Simulation summary

| Compound | Space group | Method | Mean atoms-in-molecules (AIM) basin volume for Ca [Å^3] | Mean atoms-in-molecules (AIM) basin volume for Nb [Å^3] | Mean atoms-in-molecules (AIM) basin volume for Se [Å^3] |
|---|---|---|---|---|---|
| CaNb3Se6 | P63/mcm | r2SCAN | 14.4 | 14.4 | 29.8 |